Computed values

DFT (r2SCAN) predicts that LiSb$_{3}$O$_{4}$Br$_{2}$ (space group Amm2, orthorhombic) has an average Bader charge of Li of 0.92 e, an average Bader charge of Sb of 1.92 e, an average Bader charge of O of -1.32 e and an average Bader charge of Br of -0.69 e.